Within DFT-r2SCAN, chlorine atom replacing aluminum at the Σ3 [1-10](112) symmetric tilt grain boundary in IrAl of CsCl type (substituting on the most compressed Al site, one solute atom per 0.88 nm²) (remark: not checked against measurements) is found to have a solute segregation energy, referenced to a substitutional site in bulk IrAl (negative values favour segregation) of -0.23 eV.